{"formula": "non-crystalline Ga-Zn oxide of metal composition Ga:Zn = 1:1", "case": "O atom (bonded to 2 Ga and 1 Zn; 2.51 Å from the defect) at an O vacancy (charge 0; the missing O was bonded to 2 Ga and 2 Zn; nearest metals Ga at 1.4 Å, Ga at 1.6 Å, Zn at 2.3 Å, Zn at 2.8 Å and Zn at 2.9 Å)", "xc": "r2SCAN meta-GGA", "remark": "not checked against measurements; a learned potential made the glass; with the core hole its sign may differ", "ΔEB(O 1s, initial state) with respect to the pristine-film O average [eV]": 0.07, "initial-state O 1s core-level shift (CLS) from the same atom's binding energy in the pristine structure [eV]": 0.05}
{"formula": "reaction Si2* → 2 Si* on Ni-terminated δ-Ni2Si(100) (axes b < a < c)", "xc": "harmonic transition-state theory on rev-vdW-DF2", "remark": "this method missed its lab check on barriers; the saddle has no imaginary mode on a rigid slab", "log10 of the rate constant of the forward reaction in s⁻¹ at 200 °C": 8.9, "log10 of the rate constant of the forward reaction in s⁻¹ at 300 °C": 9.6, "log10 of the rate constant of the forward reaction in s⁻¹ at 400 °C": 10.1}
{"formula": "restructured clean β-Si3N4(0001) after N-to-F exchange of 4.0 N nm⁻² at 3 F per N removed", "case": "reaction N(surface) + 3/2 F2(g) → 3 F(surface) + 1/2 N2(g), 1.50 nm^2 surface supercell", "xc": "rev-vdW-DF2//r2SCAN+rVV10", "remark": "not checked against measurements; a rebuilt layer, which a real surface needn't reach; its edge-sharing tetrahedra may be unusually reactive", "avg. reaction energy, zero to current coverage [eV]": -13.36}
{"formula": "m-HfO2", "case": "Sr at the Hf position, total magnetic moment 2 μB for q = +2 and 1 μB for q = +1, metastable configuration at q = +2", "xc": "DD-r2SCAN + one-dimensional multiphonon theory with HSE06 coupling", "remark": "the host also self-traps holes; from an extrapolated curve; such values missed their lab check badly, and real capture can be far faster", "direct NMP hole capture cross section, 300 K, charge state +1 [cm²]": 4.2e-17}
{"formula": "clean (2×1)-reconstructed Si0.5Ge0.5(001) under −2.0% epitaxial strain, matched to Si", "case": "reaction BH3(g) → BH2* + H* (dissociative adsorption) at the two atoms of one dimer (bare Ge and bare Ge), periodic surface cell, 2.36 nm²", "xc": "transition-state theory on rev-vdW-DF2//r2SCAN+rVV10", "remark": "r2SCAN+rVV10 missed its lab check on barriers; one random arrangement of the alloy", "log10 of the rate constant in s⁻¹ from the adsorbed state at 400 °C": 11.8, "log10 of the rate constant in s⁻¹ from the adsorbed state at 600 °C": 12.1, "log10 of the rate constant in s⁻¹ from the adsorbed state at 800 °C": 12.3, "log10 of the rate constant in s⁻¹ from the adsorbed state at 1000 °C": 12.5}
{"formula": "gaseous SeCl(SH)⁺", "case": "doublet, cation of: chloro(sulfanyl)selenium", "xc": "ωB97X-D3(BJ)", "harmonic vibrational wavenumber (mode 1 of 6, in increasing order) [1/cm]": 170, "harmonic vibrational wavenumber (mode 2 of 6, in increasing order) [1/cm]": 275, "harmonic vibrational wavenumber (mode 3 of 6, in increasing order) [1/cm]": 486, "harmonic vibrational wavenumber (mode 4 of 6, in increasing order) [1/cm]": 491, "harmonic vibrational wavenumber (mode 5 of 6, in increasing order) [1/cm]": 878, "harmonic vibrational wavenumber (mode 6 of 6, in increasing order) [1/cm]": 2685}
{"formula": "a-InGaZnO4 (low density, 4.75 g/cc)", "case": "O atom (neighbours Ga at 1.83 Å (which has 4 O), Zn at 2.00 Å (3 O), In at 2.09 Å (4 O); 2.55 Å from the defect) at interstitial H (charge 0; as H on metal; nearest metals In at 1.8 Å, Ga at 3.0 Å, Ga at 3.6 Å, Zn at 3.6 Å and Zn at 4.3 Å)", "xc": "HSE06 on r2SCAN geometries", "remark": "a learned potential made the glass; the structure isn't a minimum in HSE06; this form is never the stable one in HSE06", "s-orbital spin population in the atom's PAW sphere [electrons]": 0.006, "p component of the local spin magnetization in the PAW sphere [electrons]": 0.188}
{"formula": "rutile TiO2", "case": "H–H defect pair (H_i–H_i), charge +2, atom: Ti with 6 O at 1.83 to 2.15 Å, 2.4 Å from the defect", "xc": "r2SCAN ΔSCF", "remark": "such values missed their lab check, which had only other elements", "Ti 2p core-level shift (CLS) referenced to the ideal bulk crystal [eV]": -0.10, "initial-state term of ΔEB(Ti 2p) (defective minus perfect crystal) [eV]": -0.20, "final-state relaxation contribution to the Ti 2p BE shift from the perfect-lattice value [eV]": 0.10}
{"formula": "bare, unpassivated (100) TiN", "case": "Cl atom (bonded to Ta, and to Ti of the surface; one of 4 alike) of intact adsorbed TaCl5, coverage = 0.86/nm2", "xc": "r2SCAN+rVV10", "d(Cl–Ta) [angstrom]": 2.43, "Cl(adsorbate)-Ti(surface) bond distance [angstrom]": 2.46, "height z (z = 0 at the top heavy atom of the adsorbate-free surface) [angstrom]": 2.4}
{"formula": "Ti(cyclo[CCHCHCHCH]) adsorbed on Si-terminated C54-TiSi2(111) precovered with 2.2 Ti(Cp) per nm²", "case": "cell cross-section 1.82 nm^2", "xc": "rev-vdW-DF2", "net QTAIM charge on the adsorbate [e]": -0.06, "change in work function due to adsorption [eV]": 0.02, "highest harmonic wavenumber of the adsorbate [1/cm]": 3172}
{"formula": "Mo(110)/a-SiO2/Mo(110) MIM structure with 1.8 added oxygen atoms per nm²", "case": "Mo atom (bonded to 1 O at 2.31 Å, 10 Mo at 2.56 to 3.30 Å and 1 Si at 2.80 Å; 3.9 Å from the defect's centre; 0.3 Å outside the electrode's outer plane) at Cl on O's site (2.0 Å into the amorphous SiO2 from the electrode's outer plane) in a stack", "xc": "LAK ΔSCF on r2SCAN geometries", "remark": "atoms' shifts narrowly missed their lab check; one small model of the interface; the stack has a lower, rebuilt form; includes a wider rearrangement of the stack; atoms move off their sites", "Mo 3d chemical shift relative to the same atom in the absence of the defect [eV]": 0.11}
{"formula": "In-Ga-Zn oxide (amorphous, 2:2:1 metal atomic ratio)", "case": "Zn atom (bonded to 4 O at 1.93 to 2.06 Å), melt-quench model no. 2, without defects", "xc": "r2SCAN with semicore states", "remark": "such values missed their lab check; a learned potential made the glass", "⁶⁷Zn NQCC (C_Q) [MHz]": -12.8}